Simulation summary

Crystal	Symmetry	Case	Method	Remark	Cell spin magnetic moment [μB]	Largest local spin magnetic moment μ_spin [μB]
monoclinic NaAgV2O4F4	P2/c	silver-site zinc, 1 of 4 replaced	PBEsol	-	1	0.250
trigonal W3VS4Se4	P3m1	neutral selenium vacancy (site 3 of 4), 36-atom host supercell	HSE12	-	3.121	1.196
rhombohedral CaLa2SnO6	R-3	tin-site tantalum, 1 of 4 replaced	LDA	-	0.999	0.416
tetragonal SrCuSF	P4/nmm	fluorine-site selenium, 1 of 8 replaced	PBEsol	doubtful	0.489	0.056